Simulation summary

B6As5Sb in Cm, #8 (-2% biaxial strain in the (001) plane) was studied in DFT-HSE06, where its computed band gap equals 1.25 eV.
Sc3Ru2Ga in P4/mmm (-1% biaxial strain in the (001) plane) was studied in r2SCAN+D3(BJ)-ATM, where its V/N equals 16.8 Å3/atom.